First-principles data

| Formula | Case | Theory | Remark | (+/−) thermodynamic transition level below the conduction band edge [eV] |
|---|---|---|---|---|
| F on O's site in amorphous InGaZnO4 of low density (4.75 g/cm³) | at an O site originally bonded to Ga at 1.80 Å, Zn at 1.91 Å, Zn at 2.10 Å | HISS | a learned potential made the glass; not checked against measurements; one site in one model | -0.28 |